Simulation summary

rearranged form of fluorinated monoclinic HfO2(-111), with F, then modified (O replaced by 2 F: 4.6 per nm²), recoil ejection of HfF4 from the surface, kick along the outward normal to the group HfF4 as a whole with ligands that it shared with its neighbours, which has 2 Hf-F and 2 F-Hf bonds to the surface and whose Hf lies 1.26 Å below the highest atom, 1.31 nm² cell at 0 K by PBEsol on r2SCAN geometries (remark: not checked against measurements) -> rigid separation energy of neutral HfF4 from the surface (no atoms relaxed) 5.39 eV
amorphous oxide of In and Zn in the atomic ratio 5:1, In atom (bonded to 6 O; 2.53 Å from the defect) at interstitial H (charge +1; as a hydroxyl; nearest metals Zn at 2.3 Å, Zn at 2.3 Å, In at 2.5 Å, In at 2.6 Å and In at 2.7 Å) by HSE06 on r2SCAN geometries (remark: such values missed their lab check, which had only other elements; a learned potential made the glass) -> ¹¹⁵In C_Q -288 MHz